DFT results

When SbGaS3 (space group R3m) is calculated with PET-OMAD-S+D3(BJ) (machine-learned potential), the bulk modulus K is 57 GPa.